Task: estimate the r2SCAN + spin-orbit coupling result for Y2Mg3Fe2 [Cmmm].
Answer: orbital magnetic moment of yttrium with spins along c -0.007 μ_B, orbital magnetic moment of iron with spins along c 0.052 μ_B, orbital moment per Y atom (M ∥ a) -0.010 μ_B and orbital moment per Fe atom (M ∥ a) 0.054 μ_B